Formula & Space group & Case & Method & Remark & Result \\
\hline
L12 LaPd₃ & - & Pdᵢ[0], supercell of 32 atoms & r2SCAN & - & largest shift of a host atom 0.519 Å \\
Ni1 Pt1 Si2 & #31 & (010) facet, 16.2 Å thick & PET-OMat-S (machine-learned potential) & - & surface energy 1.59 J/m2 \\
Ce1 Fe2 Si2 & #139 & (101) facet, 3.6 Å thick & LDA & doubtful & density of states within about 0.2 eV of the Fermi level 1.174 states/eV per atom \\
N2 Sr2 Zn1 & #139 & - & r2SCAN & doubtful & hole mass (harmonic mean over directions) 0.800 m_e \\
Al2 As1 Ga2 P3 & #6 & - & MACE-MPA-0 (machine-learned potential) & - & energy of mixing from GaAlAs2 and GaAlP2 in the Pmc21 structure 3.655 meV/atom \\
Ga1 In3 S1 Se3 & #156 & V(In)[0] (next to 1 In and 3 Se), supercell of 32 atoms & r2SCAN+D3(BJ) & - & mean outward shift of the defect site's first shell of neighbours -0.768 Å; largest shift of a host atom 1.250 Å \\
Bi1 Sb1 Se3 & - & Bi(Se)[0] (next to 3 Bi) in a sheet, supercell of 35 atoms at an in-plane biaxial strain of +1.5% & PBEsol & doubtful & work function 5.36 eV \\
Cd1 Li6 Tl5 & #156 & - & WC & - & density of states within about 0.4 eV of the Fermi level 0.353 states/eV per atom \\